Calculated properties

HSE predicts that a neutral Al vacancy (site 2 of 3) in In2Al3N5 (R3m) (40-atom cell) has a calculated largest energy gap near the Fermi level of 1.383 eV, a calculated E_LUMO − E_HOMO of 0.000 eV, a total spin magnetic moment of the cell of 3 Bohr magnetons and a maximum local spin moment of 0.567 Bohr magnetons. r²SCAN gives a P dopant on a N site (P(N)) (next to 1 Al, 2 Ga and 1 Sc) in AlGa₂ScN₄ (Amm2, orthorhombic) (1 in every 16 substituted) a ΔE_sub of 2.53 eV. HSE predicts that a neutral missing Y atom (V(Y)) in InZnY₂ (Fm3̄m, cubic) (simulation box of 32 atoms) has a DOS within ~0.4 eV of EF of 0.546 states/eV per atom. r²SCAN gives a Pb dopant on an Al site (Pb(Al)) (site 1 of 2) in CaAl₂O₄ (calcium monoaluminate) (P2₁/m, monoclinic) (1 in every 8 substituted) a total spin magnetic moment of the cell of 1 Bohr magnetons and a maximum local spin moment of 0.215 Bohr magnetons.